Compound & Space group & Case & Method & Result \\
\hline
Sn2ScNbO6 & P4/mmm & - & SevenNet-0 (machine-learned potential) & lowest optical phonon at the zone centre (negative if imaginary) -244.4 cm⁻¹ \\
V3B4 & Immm, no. 71 & (001)-plane biaxial strain: -0.8% & optB88-vdW & density of states within about 0.2 eV of the Fermi level 0.420 states/eV per atom; energy relative to the unstrained cell 2.332 meV/atom; mean in-plane stress, positive in tension -5.349 GPa \\
SrMnCO2 & Pmmm & +2% uniaxial strain along [100] & HSEsol & net magnetic moment 0.00 μB/atom \\
Ag2CuIn & P3m1 & - & DFT (PBEsol) & density of states within about 0.4 eV of the Fermi level 0.299 states/eV per atom \\